Calculated properties

Compound & Method & Remark & Result \\
\hline
P4/mmm BaNb$_{4}$O$_{6}$(001)/Fm$\bar{3}$m Co(111) junction & r2SCAN+rVV10 & - & work of separation 1.74 J m-2; minimum distance across the interface d$_{min}$ 2.15 Å; contact potential difference -1.95 eV \\
Im-3m Na(110) on I4/mcm TiSb2(110), fit 2 & r2SCAN+rVV10 & - & work of separation 1.13 J m-2; minimum distance across the interface d$_{min}$ 2.99 Å; contact potential difference -1.84 eV \\
R$\bar{3}$m TlBiTe$_{2}$(11$\bar{2}$0)/Fd$\bar{3}$m Si(110) junction, coincidence cell 4 & r2SCAN+rVV10 & - & work of separation 1.33 J m-2; minimum distance across the interface d$_{min}$ 2.55 Å; interface dipole barrier -0.631 eV \\
Pnma SnSe(100) on P-3m1 BaMg2Sb2(0001) & r2SCAN+rVV10 & - & work of separation 0.559 J m-2; minimum distance across the interface d$_{min}$ 2.71 Å; interface dipole barrier 0.0485 eV \\
P6/mmm LaGa$_{2}$(0001)/Fm$\bar{3}$m TaN(100) junction, coincidence cell 2 & r2SCAN+rVV10 & - & work of separation 1.97 J m-2; minimum distance across the interface d$_{min}$ 2.53 Å; contact potential difference 0.310 eV \\
Immm Na$_{2}$PtO$_{2}$(011)/I$\bar{4}$2m Cu$_{2}$HgSiTe$_{4}$(103) junction & r2SCAN+rVV10 & - & work of separation 0.587 J m-2; minimum distance across the interface d$_{min}$ 1.96 Å; interface dipole barrier -1.97 eV \\
I4/mmm MoSi$_{2}$(110)/Cmc2$_{1}$ SrBi$_{2}$Ta$_{2}$O$_{9}$(100) junction & r2SCAN+rVV10 & this method failed a lab check: work of separation & work of separation 1.73 J m-2 \\
F$\bar{4}$3m SiGe(110)/P6$_{3}$22 CaTa$_{4}$O$_{11}$(11$\bar{2}$0) junction & r2SCAN+rVV10 & - & work of separation 1.16 J m-2; minimum distance across the interface d$_{min}$ 1.64 Å; interface dipole barrier -0.601 eV \\
Fm$\bar{3}$m TiN(100)/P6$_{3}$/mmc InSe(0001) junction & r2SCAN+rVV10 & this method failed a lab check: work of separation & work of separation 0.520 J m-2 \\
P4/nmm CuMnAs(100)/R$\bar{3}$m Sb$_{2}$Te$_{3}$(0001) junction & r2SCAN+rVV10 & this method failed a lab check: work of separation & work of separation 0.794 J m-2 \\
P63/mmc MnAs(10-10) on Fm-3m Co(100) & r2SCAN+rVV10 & - & work of separation 2.36 J m-2; minimum distance across the interface d$_{min}$ 2.22 Å; contact potential difference 0.473 eV \\
P2$_{1}$/m ZrTe$_{3}$(001)/Fd$\bar{3}$m ZnAl$_{2}$O$_{4}$(110) junction & r2SCAN+rVV10 & this method failed a lab check: work of separation & work of separation 0.445 J m-2 \\